Within r2SCAN, a (010) slab of CoIrZn₆ in #25 (terminated by CoZn over 2 Zn) is found to have an electron work function of 4.74 eV.

Within r2SCAN, the (510) surface of Pd7Ga3 in C2/m (ending in Pd over Pd and Pd3Ga3) is found to have an azimuthally averaged tensile surface stress of 2.1 N/m.

Within r²SCAN+rVV10, Pb₂Sb₂Te₅ in #164 is found to have a formation energy per atom of -0.28 eV per atom.

The (001) surface of Ca2FeN2 in C2/m (ending in Ca over N) was studied in r2SCAN, where its surface energy per unit area equals 1.35 J/m2.

Within r²SCAN+rVV10, a (10-11) slab of Pd₂Te₃ in #164 (terminated by half a plane of Pd over Te, Te, Pd and Te) is found to have an out-of-plane displacement of outer palladium atoms (positive away from the slab centre) of -0.39 Å.

A Gd-for-Zn substitution (GdZn) in Mg₂N₂Zn in #139 (atomic chemical potentials pinned by the products of host decomposition) was studied in r²SCAN with HSE06 band edges, where its formation energy at the VBM for charge state 0 equals 3.84 eV.

Within r2SCAN, a (001) slab of As₂BaFeNi in #119 (terminated by half a plane of Ba over As) is found to have an azimuthally averaged tensile surface stress of 0.6 N/m.

A Zn-on-Mg antisite defect (ZnMg) in MgSe₄Zn₃ in #215 (in the growth environment that most promotes this defect) was studied in r²SCAN with HSE06 band edges, where its formation energy ΔEf with the Fermi level at the center of the bandgap equals -0.07 eV.

The (110) surface of Ca2BiFeO6 in C2/m (ending in half a plane of Bi over O) was studied in r²SCAN+U, where its depth of empty surface states below the conduction band minimum equals 0.94 eV and its azimuthally averaged tensile surface stress equals 1.3 N/m.

Ba₃O₁₂SrTi₄ in #107 was studied in r2SCAN, where its nearest-neighbour Ti–O distance equals 1.83 Å, its nearest-neighbour Sr–O distance equals 2.71 Å and its nearest-neighbour Ba–O distance equals 2.78 Å.

A (21-31) slab of O₁₂Y₆Zr in #148 (terminated by 2 O (out of 3 O) over O, 2 O, Y, Y, Y₂Zr, Y, Y, 2 O, O, 3 O and 3 O, from the bulk band edges) was studied in HSE06, where its conduction band minimum below the vacuum level equals 4.86 eV.

Within r²SCAN+rVV10 with HSE06 band edges, a H interstitial defect (Hᵢ) in Li₃S₄TiTl in #215 (in the growth environment that most promotes this defect) is found to have a formation energy ΔEf with the Fermi level at the center of the bandgap of 1.51 eV.

Within r2SCAN, a (103) slab of Al₂CaPt₂ in #139 (terminated by Al over Pt) is found to have an out-of-plane displacement of outer aluminum atoms (positive away from the slab centre) of -0.13 Å.

Within r²SCAN with HSE06 band edges, N on O's site in La2Ag2O2TeSe in P4mm (in the growth that favours it most) is found to have a formation energy ΔEf with the Fermi level at the center of the bandgap of 1.72 eV.

Within r2SCAN, a (111) slab of BRh₃Zr in #221 (terminated by ZrRh₃ over B) is found to have an electron work function of 5.08 eV.

A (010) slab of La₂NiO₄ in #64 (terminated by O over La, from the bulk band edges) was studied in r²SCAN+U, where its conduction band minimum below the vacuum level equals 0.95 eV.